First-principles data

Q: What does r²SCAN give for a silicon-for-aluminum substitution (site 1 of 3) in GaAl3PSb3 [Pm] (1-in-12 replacement)?
A: The unit cell dimension a is 6.927 Å, the unit-cell edge length b is 4.221 Å, the lattice constant c is 7.318 Å, the average distance from the impurity site to the 4 nearest atoms is 2.553 Å and the volume change per atom is -0.198 %.